First-principles data

compound; space group; case; functional; remark; result
SiC2N4; Pn-3m; +2% biaxial strain in the (001) plane; HSE06; doubtful; directionally averaged hole effective mass (harmonic mean) 0.848 m_e
Ga5N4Sb; R3m, rhombohedral; under biaxial strain of +1% in the (0001) plane; r2SCAN+rVV10; -; strain along the (0001) plane normal -0.313 %
Cl6MnRu; C2/m, monoclinic; -; HSE06; -; net magnetization 0.9 μB/atom
Cu4In4La3; I-43m, cubic; -; PET-OMat-S (machine-learned potential); -; min. optical phonon freq. at Γ (imag. as negative) 54.16 cm-1
In4Al3Sb7; R3m; +1.5% biaxial strain in the (0001) plane; r2SCAN; -; V/N 33 Å^3/atom
Fe6PtNi2; P-3m1; -; PBEsol+SOC; -; "electronic density of states near the Fermi level (within about 0.2 eV) 1.026 states/eV per atom; highest spin moment of any atom 2.623 Bohr magnetons; highest atom-resolved orbital moment mL in absolute value 0.083 Bohr magnetons"
Br2Cl4Cs2Te; I4/mmm, tetragonal; -; PBEsol; -; "min. optical phonon freq. at Γ (imag. as negative) 29.19 cm-1; relative permittivity εr (electronic contribution, averaged over directions) 3.664; direction-averaged n(0) 1.914; ne − no 0.099"
full-Heusler Ir2MnSi; -; -; SevenNet-0 (machine-learned potential); -; V/N 13 Å^3/atom